Computed values

Ca2SnBr6 [P-31m]
functional: r2SCAN+rVV10
ionisation energy of the monolayer: 6.76 eV
E_vac − E_CBM (monolayer): 3.00 eV
single-layer thickness (outermost atoms, center to center): 3.17 angstrom
strain ε of the layer when freed from the bulk: 0.0 %
bulk interlayer spacing: 6.25 angstrom
nearest atom-pair distance across the interlayer gap: 3.86 angstrom

ordered InTe0.75Se0.25 [Pmn21, orthorhombic]
functional: r2SCAN+rVV10
ionisation energy of the monolayer: 5.05 eV
E_vac − E_CBM (monolayer): 3.91 eV
single-layer thickness (outermost atoms, center to center): 6.74 angstrom
bulk interlayer spacing: 9.76 angstrom
nearest atom-pair distance across the interlayer gap: 3.58 angstrom

C6H5O7PSSn2 [P-1, triclinic]
functional: r2SCAN+rVV10
ionisation energy of the monolayer: 6.41 eV
E_vac − E_CBM (monolayer): 2.51 eV
single-layer thickness (outermost atoms, center to center): 4.09 angstrom
bulk interlayer spacing: 5.34 angstrom
nearest atom-pair distance across the interlayer gap: 2.63 angstrom

HfNa2Br6 [P-31m, trigonal]
functional: r2SCAN+rVV10
ionisation energy of the monolayer: 7.76 eV
E_vac − E_CBM (monolayer): 3.81 eV
single-layer thickness (outermost atoms, center to center): 3.07 angstrom
strain ε of the layer when freed from the bulk: 0.4 %
bulk interlayer spacing: 6.30 angstrom
nearest atom-pair distance across the interlayer gap: 3.87 angstrom

Tl2LiAsS4 [Fddd, orthorhombic]
functional: r2SCAN+rVV10
ionisation energy of the monolayer: 5.99 eV
E_vac − E_CBM (monolayer): 3.61 eV
single-layer thickness (outermost atoms, center to center): 2.63 angstrom
bulk interlayer spacing: 5.77 angstrom
nearest atom-pair distance across the interlayer gap: 3.59 angstrom

NaSbI4 [C2/m, monoclinic]
functional: r2SCAN+rVV10
ionisation energy of the monolayer: 6.49 eV
E_vac − E_CBM (monolayer): 4.46 eV
single-layer thickness (outermost atoms, center to center): 3.60 angstrom
strain ε of the layer when freed from the bulk: 0.0 %
bulk interlayer spacing: 6.90 angstrom
nearest atom-pair distance across the interlayer gap: 4.20 angstrom

CeSnAsN [R-3m]
functional: r2SCAN+rVV10
ionisation energy of the monolayer: 5.10 eV
E_vac − E_CBM (monolayer): 4.16 eV
single-layer thickness (outermost atoms, center to center): 10.04 angstrom
strain ε of the layer when freed from the bulk: 0.0 %
bulk interlayer spacing: 13.01 angstrom
nearest atom-pair distance across the interlayer gap: 3.71 angstrom

Zr2Te4O11Cl2 [P-1, triclinic]
functional: r2SCAN+rVV10
ionisation energy of the monolayer: 7.20 eV
E_vac − E_CBM (monolayer): 3.14 eV
single-layer thickness (outermost atoms, center to center): 7.85 angstrom
bulk interlayer spacing: 7.96 angstrom
nearest atom-pair distance across the interlayer gap: 3.24 angstrom

TeSe2 [R-3m, rhombohedral]
functional: r2SCAN+rVV10
ionisation energy of the monolayer: 5.73 eV
E_vac − E_CBM (monolayer): 5.06 eV
single-layer thickness (outermost atoms, center to center): 3.32 angstrom
strain ε of the layer when freed from the bulk: 0.2 %
bulk interlayer spacing: 6.90 angstrom
nearest atom-pair distance across the interlayer gap: 3.56 angstrom

InCaI2Br [P21/m, monoclinic]
functional: r2SCAN+rVV10
ionisation energy of the monolayer: 6.15 eV
E_vac − E_CBM (monolayer): 2.60 eV
single-layer thickness (outermost atoms, center to center): 4.77 angstrom
bulk interlayer spacing: 7.12 angstrom
nearest atom-pair distance across the interlayer gap: 3.86 angstrom

VPbO3Cl [Pnma, orthorhombic]
functional: r2SCAN+rVV10
ionisation energy of the monolayer: 6.58 eV
E_vac − E_CBM (monolayer): 4.01 eV
single-layer thickness (outermost atoms, center to center): 3.02 angstrom
bulk interlayer spacing: 5.01 angstrom
nearest atom-pair distance across the interlayer gap: 3.13 angstrom

MgPbI4 [C2/m, monoclinic]
functional: r2SCAN+rVV10
ionisation energy of the monolayer: 6.31 eV
E_vac − E_CBM (monolayer): 3.20 eV
single-layer thickness (outermost atoms, center to center): 3.61 angstrom
bulk interlayer spacing: 6.94 angstrom
nearest atom-pair distance across the interlayer gap: 4.12 angstrom

AuGeF6 [P-1, triclinic]
functional: r2SCAN+rVV10
ionisation energy of the monolayer: 8.55 eV
E_vac − E_CBM (monolayer): 6.99 eV
single-layer thickness (outermost atoms, center to center): 2.52 angstrom
bulk interlayer spacing: 4.01 angstrom
nearest atom-pair distance across the interlayer gap: 2.69 angstrom

SnTeS4 [P2/m, monoclinic]
functional: r2SCAN+rVV10
ionisation energy of the monolayer: 6.12 eV
E_vac − E_CBM (monolayer): 5.11 eV
single-layer thickness (outermost atoms, center to center): 3.05 angstrom
bulk interlayer spacing: 5.96 angstrom
nearest atom-pair distance across the interlayer gap: 3.61 angstrom

PbGe2Br6 [C2/m, monoclinic]
functional: r2SCAN+rVV10
ionisation energy of the monolayer: 6.82 eV
E_vac − E_CBM (monolayer): 4.12 eV
single-layer thickness (outermost atoms, center to center): 3.45 angstrom
bulk interlayer spacing: 6.38 angstrom
nearest atom-pair distance across the interlayer gap: 3.70 angstrom

InAuTe2 [Pccm, orthorhombic]
functional: r2SCAN+rVV10
ionisation energy of the monolayer: 5.75 eV
E_vac − E_CBM (monolayer): 3.84 eV
single-layer thickness (outermost atoms, center to center): 3.35 angstrom
bulk interlayer spacing: 5.00 angstrom
nearest atom-pair distance across the interlayer gap: 3.69 angstrom

RaN2H14B2 [Pnc2, orthorhombic]
functional: r2SCAN+rVV10
ionisation energy of the monolayer: 6.98 eV
E_vac − E_CBM (monolayer): 0.89 eV
single-layer thickness (outermost atoms, center to center): 6.36 angstrom
bulk interlayer spacing: 6.73 angstrom
nearest atom-pair distance across the interlayer gap: 1.98 angstrom

PuI4 [P-1, triclinic]
functional: r2SCAN+rVV10
ionisation energy of the monolayer: 6.52 eV
E_vac − E_CBM (monolayer): 6.11 eV
single-layer thickness (outermost atoms, center to center): 5.21 angstrom
bulk interlayer spacing: 7.31 angstrom
nearest atom-pair distance across the interlayer gap: 3.98 angstrom

PbLiKO2 [C2/m, monoclinic]
functional: r2SCAN+rVV10
ionisation energy of the monolayer: 4.95 eV
E_vac − E_CBM (monolayer): 1.81 eV
single-layer thickness (outermost atoms, center to center): 5.40 angstrom
bulk interlayer spacing: 7.46 angstrom
nearest atom-pair distance across the interlayer gap: 3.96 angstrom

HfSeS [P21/m, monoclinic]
functional: r2SCAN+rVV10
ionisation energy of the monolayer: 6.17 eV
E_vac − E_CBM (monolayer): 5.01 eV
single-layer thickness (outermost atoms, center to center): 3.18 angstrom
strain ε of the layer when freed from the bulk: 0.0 %
bulk interlayer spacing: 6.10 angstrom
nearest atom-pair distance across the interlayer gap: 3.66 angstrom

SnSO4 [P-1, triclinic]
functional: r2SCAN+rVV10
ionisation energy of the monolayer: 6.88 eV
E_vac − E_CBM (monolayer): 1.84 eV
single-layer thickness (outermost atoms, center to center): 3.37 angstrom
bulk interlayer spacing: 5.22 angstrom
nearest atom-pair distance across the interlayer gap: 2.92 angstrom

PbI2 [R-3m, rhombohedral]
functional: r2SCAN+rVV10
ionisation energy of the monolayer: 6.62 eV
E_vac − E_CBM (monolayer): 3.67 eV
single-layer thickness (outermost atoms, center to center): 3.77 angstrom
strain ε of the layer when freed from the bulk: 0.0 %
bulk interlayer spacing: 7.09 angstrom
nearest atom-pair distance across the interlayer gap: 4.25 angstrom

PaSBr3 [C2/m, monoclinic]
functional: r2SCAN+rVV10
ionisation energy of the monolayer: 7.26 eV
E_vac − E_CBM (monolayer): 5.26 eV
single-layer thickness (outermost atoms, center to center): 4.99 angstrom
bulk interlayer spacing: 6.28 angstrom
nearest atom-pair distance across the interlayer gap: 3.54 angstrom

ThH2Cl2 [R-3m, rhombohedral]
functional: r2SCAN+rVV10
ionisation energy of the monolayer: 7.64 eV
E_vac − E_CBM (monolayer): 4.23 eV
single-layer thickness (outermost atoms, center to center): 4.09 angstrom
strain ε of the layer when freed from the bulk: 0.0 %
bulk interlayer spacing: 7.65 angstrom
nearest atom-pair distance across the interlayer gap: 3.57 angstrom

LiSbAt4 [C2/m, monoclinic]
functional: r2SCAN+rVV10
ionisation energy of the monolayer: 5.86 eV
E_vac − E_CBM (monolayer): 4.30 eV
single-layer thickness (outermost atoms, center to center): 3.74 angstrom
bulk interlayer spacing: 7.05 angstrom
nearest atom-pair distance across the interlayer gap: 4.11 angstrom

Li2SnB2O6 [P-3, trigonal]
functional: r2SCAN+rVV10
ionisation energy of the monolayer: 6.17 eV
E_vac − E_CBM (monolayer): 1.33 eV
single-layer thickness (outermost atoms, center to center): 3.45 angstrom
strain ε of the layer when freed from the bulk: 0.0 %
bulk interlayer spacing: 5.61 angstrom
nearest atom-pair distance across the interlayer gap: 2.65 angstrom

SnPd2O6 [C2/m, monoclinic]
functional: r2SCAN+rVV10
ionisation energy of the monolayer: 8.06 eV
E_vac − E_CBM (monolayer): 6.18 eV
single-layer thickness (outermost atoms, center to center): 2.01 angstrom
strain ε of the layer when freed from the bulk: -0.6 %
bulk interlayer spacing: 4.23 angstrom
nearest atom-pair distance across the interlayer gap: 2.85 angstrom

ThIBr3 [C2/m, monoclinic]
functional: r2SCAN+rVV10
ionisation energy of the monolayer: 7.25 eV
E_vac − E_CBM (monolayer): 3.91 eV
single-layer thickness (outermost atoms, center to center): 5.26 angstrom
bulk interlayer spacing: 7.38 angstrom
nearest atom-pair distance across the interlayer gap: 3.90 angstrom

ZnLiI3 [P-1, triclinic]
functional: r2SCAN+rVV10
ionisation energy of the monolayer: 6.63 eV
E_vac − E_CBM (monolayer): 2.81 eV
single-layer thickness (outermost atoms, center to center): 4.26 angstrom
bulk interlayer spacing: 7.15 angstrom
nearest atom-pair distance across the interlayer gap: 4.08 angstrom

C13H12Br2N4OPb [P-1, triclinic]
functional: r2SCAN+rVV10
ionisation energy of the monolayer: 5.53 eV
E_vac − E_CBM (monolayer): 3.42 eV
single-layer thickness (outermost atoms, center to center): 10.36 angstrom
bulk interlayer spacing: 8.17 angstrom
nearest atom-pair distance across the interlayer gap: 2.42 angstrom

PtO2 [R-3m, rhombohedral]
functional: r2SCAN+rVV10
ionisation energy of the monolayer: 7.29 eV
E_vac − E_CBM (monolayer): 5.16 eV
single-layer thickness (outermost atoms, center to center): 1.89 angstrom
strain ε of the layer when freed from the bulk: 0.0 %
bulk interlayer spacing: 4.83 angstrom
nearest atom-pair distance across the interlayer gap: 2.95 angstrom

PtTeSe [P21/m, monoclinic]
functional: r2SCAN+rVV10
ionisation energy of the monolayer: 5.35 eV
E_vac − E_CBM (monolayer): 4.33 eV
single-layer thickness (outermost atoms, center to center): 2.82 angstrom
bulk interlayer spacing: 5.24 angstrom
nearest atom-pair distance across the interlayer gap: 3.39 angstrom